Calculated properties

## SnB2TiO6 (space group R-3)
MACE-MPA-0 (machine-learned potential) results
shear modulus (VRH average): 44.39 GPa
Young's modulus (Voigt–Reuss–Hill average): 117.8 GPa
c11: 254.1 GPa
c12: 90.73 GPa
c13: 78.00 GPa
c33: 112.8 GPa

## Ga3Cd2 (space group R-3m)
MACE-MPA-0 (machine-learned potential) results
c11: 53.25 GPa
c12: 46.34 GPa
c13: 36.02 GPa
c33: 34.62 GPa
c44: 0.00 GPa

## μ-Ta7Co6, under 3 GPa
DFT-PBEsol results
average volume per atom: 13.7 A^3/atom

## CoNi5 (space group Cmmm), in the unit cell of CoPd5
DFT-PBEsol results
average distance from each atom to its closest neighbor: 2.649 Å
Ni-site bond length averaged over the 12 nearest neighbours: 2.712 Å

## BaSrNH (space group P63mc), in the unit cell of BaCaNH
DD-r²SCANH results
calculated band gap: 2.39 eV

## Fe5CoZn2 (space group Pbam)
DFT-PBEsol results
average volume per atom: 11.5 A^3/atom

## Zr2NbCo2 (space group Immm)
PET-OMat-S (machine-learned potential) results
shear modulus (VRH average): 33.05 GPa
Young's modulus (Voigt–Reuss–Hill average): 92.41 GPa
ν (Hill average): 0.398
longitudinal wave speed cL in a polycrystal: 5.062 km/s
polycrystalline transverse sound velocity: 2.083 km/s
Debye temperature ΘD from the average sound velocity: 272.2 K

## Fe7Pd9 (space group I4/mmm), (110) biaxial strain, ε = +1%
MEAM (force field) results
remark: not the ground state; doubtful: it relaxed to a cell whose proportions differ from the given one's by over 8%
E(ε) − E(0): 2.104 meV per atom
mean biaxial stress (tension positive): 2.420 GPa